DFT results

* Ir-Ni-Au compound IrNi₆Au in P4/mmm, tetragonal, constrained to the IrNi₆Cu lattice: HSE06 density of states within about 0.2 eV of the Fermi level 0.316 states/eV per atom, spin polarisation near the Fermi level -34.91 %, largest spin moment on one atom 1.034 μB
* Bi3SbSe2Te4 in Pm: BEEF-vdW (remark: doubtful) extinction coefficient at 589 nm 4.186